When a neutral vacant Bi site (site 2 of 2) in ordered Cs0.5Rb0.5MgBi (P4mm, no. 99) (48-atom cell) is calculated with MS0 (remark: doubtful), the net spin moment of the cell is 0.478 μB and the largest spin moment on one atom is 0.009 μB.
We ran HSEsol on H4MnO2Cl2 (C2/m) (remark: not the ground state) and found that its calculated widest gap near the Fermi level is 4.910 eV, its calculated gap between filled and empty levels is 4.910 eV and its largest spin moment on one atom is 4.587 μB.
When a (110)-oriented Heusler TiPd2Sn surface (Fm-3m, no. 225) (4.5 Å film) is calculated with r2SCAN+D3(BJ), the work function is 4.27 eV.
When a (110)-oriented NbAu surface (P4/mmm, no. 123) (8.0 Å film) is calculated with mBEEF, the density of states within about 0.2 eV of the Fermi level is 0.939 states/eV per atom.
When Cs4Te3Se3 (P1) is calculated with PET-OMAD-S+D3(BJ) (machine-learned potential), the shear modulus (Hill average) is 12.07 GPa, the Young's modulus (Hill average) is 30.51 GPa, the highest zone-centre vibration of the computed cell is 195.3 cm⁻¹, the energy of mixing from Cs2Te3 and Cs2Se3 in the Cmc21 structure is -39.42 meV/atom, the Poisson's ratio (Hill average) is 0.264 and the longitudinal speed of sound in a polycrystal is 2.625 km/s.
We ran optB88-vdW on a (010)-oriented BaCuCrTe3 surface (P21/m, no. 11) (8.4 Å film) and found that its largest spin moment on one atom is 3.445 μB.
When a (010)-oriented ordered In0.2Ga0.8As0.2Sb0.8 surface (Cm, no. 8) (6.5 Å film) is calculated with r2SCAN, the calculated smallest direct gap is 0.627 eV.
When the (001) surface of Ca3Mg2In2 (Immm) (10.5 Å film) is calculated with HSE06, the calculated band gap is 0.00 eV.